DFT results

Crystal, Symmetry, Functional, Remark, Enthalpy of mixing ΔH_mix from the Pm end members Bi2Sb2Se3Te3 and Sc2Sb2Se3Te3 [meV per atom]
ScBiSb2Se3Te3, #6, r2SCAN0, doubtful: it includes the strain energy of another functional's geometry, -0.721